Simulation summary

When CuS₂F in C222₁ is calculated with WC (remark: doubtful: it includes the strain energy of another functional's geometry), the enthalpy of formation is -0.8 eV atom⁻¹.
When Sn₄SiS₄Se₆ in P3m1 is calculated with TASK, the calculated E_gap is 1.0 eV.
When SrCa₂Te₃ in P3̄m1 is calculated with r2SCAN meta-GGA, the calculated Eg^dir is 2.945 eV.
We ran EAM (force field) on Cu5Pt3 in P4/mmm (remark: without LO-TO splitting) and found that its highest phonon wavenumber at q = 0 (without LO–TO splitting) is 256 cm^-1.